Simulation summary

PET-OMat-S (machine-learned potential) gives a two-dimensional (2D) nanosheet of WS2 (tungsten disulphide) (+1% biaxial strain in its plane) a strain energy E_s of 2.996 meV per atom and an avg. in-plane σ_2D (tension > 0) of 1.613 N/m.